DFT results

α-cristobalite SiO2(101) with 4.9 Si-H per nm², recoil ejection of SiH from the surface, whole SiH group kicked along the outward surface normal, 3 Si–O bonds to the surface, group's Si atom 1.35 Å below the topmost atom, 1.63 nm² cell, 0 K
functional: HSE06 on r2SCAN geometries
remark: not checked against measurements
energy to remove a neutral SiH fragment to infinity without any relaxation: 16.22 eV

amorphous In-Zn oxide (In:Zn = 1:5), O atom (of a hydroxyl; neighbours Zn at 1.99 Å (which has 4 O), Zn at 2.00 Å (4 O), Zn at 2.08 Å (4 O); H at 0.977 Å; 0.98 Å from the defect) at interstitial H (charge +1; as a hydroxyl; nearest metals Zn at 2.5 Å, Zn at 2.5 Å, Zn at 2.5 Å, Zn at 2.6 Å and Zn at 2.7 Å)
functional: r²SCAN
remark: not checked against measurements; a learned potential made the glass; without the cell's charged background, about 0.2 eV higher per unit of positive charge; with the core hole its sign may differ
O 1s XPS binding energy shift (initial-state approximation) referenced to the mean of all O sites in the defect-free film: 1.17 eV
initial-state O 1s core-level binding energy shift relative to the same atom in the defect-free structure: 1.91 eV

amorphous InGaZnO_x (In/Ga/Zn molar ratio 1/3/6), O atom (bonded to 1 Ga and 2 Zn; to 1 Ga and 3 Zn without the defect; 2.62 Å from the defect) at an O vacancy (charge 0; the missing O was bonded to 1 Ga and 3 Zn; nearest metals Zn at 2.1 Å, Zn at 2.1 Å, Zn at 2.5 Å, Ga at 2.6 Å and Ga at 3.1 Å)
functional: r²SCAN
remark: such values missed their lab check; a learned potential made the glass
nuclear quadrupole coupling constant C_Q of ¹⁷O: 2.87 MHz
asymmetry ηQ of the quadrupole coupling tensor: 0.27

AlH(CH3)2Cl(a) → AlH(CH3)2(a) + Cl(a) on the Al-terminated (001) face of θ-CuAl2
functional: harmonic transition-state theory on r2SCAN+rVV10//rev-vdW-DF2
remark: the same calculation in rev-vdW-DF2 missed its lab check on barriers
log10 of the backward rate constant in site⁻¹ s⁻¹ at 300 °C and unit coverages: 11.9

α-AlF3(01-12) with a single AlF3 ad-unit, added Al atom (originally bonded to 5 F) carrying 2 H (the surface has 2 F fewer), surface area of 1.92 nm² per cell
functional: r2SCAN+rVV10
remark: a state may be metastable
Bader charge of the Al atom: 2.50 e
combined Bader charge of the ligands: -1.49 e
displacement of the Al atom toward the vacuum: -0.01 Å
minimum bond length of the Al atom to the surface: 1.86 Å
residual coordination number of the Al atom to the surface: 3

β-Si3N4(0001) with 6.0 OH and 6.0 NH per nm², carrying the product of O-H* + MoCl5 → O-MoCl4* + HCl, reaction MoCl4* + H2 → MoHCl3* + HCl, A = 1.50 nm² per cell
functional: r2SCAN+rVV10
remark: not checked against measurements; the precursor's own reaction is doubtful; the slab has a lower form
activation energy from the adsorbed state: 0.97 eV
saddle-point energy relative to the isolated reactants: 0.95 eV
reaction energy before product desorption, relative to the separated reactants: 0.62 eV
reaction energy from the separated reactants to the separated products: 0.99 eV
reaction energy for desorption of the gaseous product: 0.37 eV

Al2O3/GaN(0001) stack, Ga atom (bonded to 4 N at 1.95 to 1.97 Å; 3.7 Å from the defect's centre; 1.6 Å into the GaN from the interface at the N face (000-1) of GaN) at interstitial H (charge +1; 2.3 Å into the GaN from the interface at the N face (000-1) of GaN) in a stack
functional: r2SCAN ΔSCF on HSE06 geometries
remark: atoms' shifts narrowly missed their lab check; one small model of the interface; the glass has partly ordered
ΔBE (Ga 2p, same atom, with defect minus without): 0.30 eV

EtCpH adsorbed on Ir(211), EtCpH: 1-ethylcyclopentadiene
functional: detailed balance with unit sticking on r2SCAN+rVV10//rev-vdW-DF2
remark: the same calculation in rev-vdW-DF2 missed its lab check on binding energies
log10 k_des(200 °C) in s⁻¹: -22.6
log10 k_des(300 °C) in s⁻¹: -15.4
log10 k_des(400 °C) in s⁻¹: -10.3